DFT results

r2SCAN run on Cr3 O5 [Cmcm] finished: volume = 10.7 Å^3/atom
the study of adsorption in BEEF-vdW (on RPBE's structures) run on Nb1 Ni2 Pd1 [P21/m], (001) surface plane, slab: large finished: Bayesian error estimate σ for the adsorption energy of carbon (BEEF-vdW) = 0.27 eV, Bayesian error estimate σ for the adsorption energy of oxygen (BEEF-vdW) = 0.17 eV, Bayesian error estimate (BEEF-vdW) for the difference in carbon and oxygen adsorption energies = 0.37 eV